r²SCAN gives AsIO5 (space group Cc) an average Bader volume per As atom of 8.1 Å³, an average Bader volume per I atom of 14.5 Å³ and an average Bader volume per O atom of 16.7 Å³.

r²SCAN predicts that ErNiSn (space group Pnma) has a N(E<sub>F</sub>) of 0.50 per eV per atom.

r²SCAN gives BaCuCr<sub>2</sub>O<sub>8</sub> (space group P-1) an effective mass of electrons of 11.00 m0.

r2SCAN+U gives CaTiW(PO<sub>4</sub>)<sub>3</sub> (space group Cc) an EFG tensor eigenvalue V<sub>zz</sub> for Ca of -4.48 ×10²¹ V/m², a calcium electric field gradient (EFG) asymmetry parameter of 0.07, an abs(C<sub>Q</sub>) for Ca of 4.42 MHz, a highest-frequency Ca NQR line of 0.947 MHz, an EFG tensor eigenvalue V<sub>zz</sub> for Ti of -9.18 ×10²¹ V/m² and a titanium electric field gradient (EFG) asymmetry parameter of 0.12.

r2SCAN+rVV10 shifted to the HSE06 gap predicts that K<sub>2</sub>ZrBr<sub>2</sub>Cl<sub>4</sub> (space group C2/m) has a refractive index in the long-wavelength limit of 1.82, a high-frequency dielectric constant of 3.30, a n at 589 nm of 1.87, a birefringence in the long-wavelength limit of 0.052, a double refraction for 589 nm light of 0.065 and an Abbe coefficient of 23.

r²SCAN gives Sr<sub>3</sub>Mg<sub>2</sub>Pd<sub>4</sub> (space group C2/m) an imaginary dielectric function ε<sub>2</sub> (interband only) at 3 eV of 6.3 and an imaginary dielectric function ε<sub>2</sub> (interband only) at 5 eV of 3.4.

r²SCAN predicts that Yb<sub>2</sub>CdGe<sub>2</sub> (space group P4/mbm) has an average volume per atom of 22 Å³/atom.

r²SCAN gives Rb2Mg5Pb3 (space group I4/mmm) a DOS at the Fermi level (SOC included) of 0.25 per eV per atom.